Within PBEsol, BaIn2Ga2 (No. 139) is found to have a ΔE_f of -0.44 eV per atom.
Within r2SCAN, BePb2SSe2 (No. 164) is found to have a ΔE_f of -0.46 eV per atom.
SrCa2NSb (No. 123) was studied in PBEsol, where its ΔE_f equals -1.10 eV per atom.
AgAu4Sn (No. 216) was studied in TM, where its ΔE_f equals 0.04 eV per atom.
Within r2SCAN, Cu2SiSe2Te (No. 44) is found to have a ΔE_f of -0.28 eV per atom.
HfNb3N4 (No. 25) was studied in PBEsol, where its ΔE_f equals -1.43 eV per atom.
Within r2SCAN+SOC, InGaY4N6 (No. 8) (remark: doubtful: it includes the strain energy of another functional's geometry) is found to have a ΔE_f of -1.24 eV per atom.
Within LDA, Sc3S (No. 63) is found to have a ΔE_f of -1.07 eV per atom.
AgAlS2 (No. 194) was studied in mBEEF, where its ΔE_f equals -0.85 eV per atom.
CaPdH2 (No. 166) was studied in r2SCAN, where its ΔE_f equals -0.54 eV per atom.
Within PET-OMat-S (machine-learned potential), Sc4Hf2AlInC2 (I4/mmm) is found to have a ΔE_f of -0.62 eV per atom.
Within PET-OMAD-S (machine-learned potential), Ag2ZnTiS2Te2 (No. 42) is found to have a ΔE_f of -0.44 eV per atom.
Within RPA@r2SCAN, Pt2CuAl (No. 139) is found to have a ΔE_f of -0.74 eV per atom.
ScMnFe3Co (No. 160) was studied in r2SCAN+rVV10, where its ΔE_f equals -0.15 eV per atom.
NbW (No. 67) was studied in r2SCAN, where its ΔE_f equals -0.04 eV per atom.
HfZr2Pd (No. 123) was studied in LDA, where its ΔE_f equals -0.39 eV per atom.
TaNiSi4 (No. 166) was studied in HSE06 (remark: doubtful: it includes the strain energy of another functional's geometry), where its ΔE_f equals -0.21 eV per atom.
Within HSE06, YSc3InN5 (No. 44) is found to have a ΔE_f of -1.52 eV per atom.
Ga7PSb6 (No. 119) was studied in OFR2 (remark: doubtful: it includes the strain energy of another functional's geometry), where its ΔE_f equals -0.19 eV per atom.
Within HSE06, elpasolite Cs2NaLuF6 is found to have a ΔE_f of -3.44 eV per atom.
Within r2SCAN, beta-Ti3Au (Pm-3n) is found to have a ΔE_f of -0.40 eV per atom.
Al4Ga (No. 87) was studied in PBEsol, where its ΔE_f equals 0.01 eV per atom.
Cr2SiMoC4 (No. 156) was studied in HSE06 (remark: doubtful), where its ΔE_f equals 0.44 eV per atom.
Mg3SnTe4 (P4/mmm) was studied in r2SCAN, where its ΔE_f equals -0.78 eV per atom.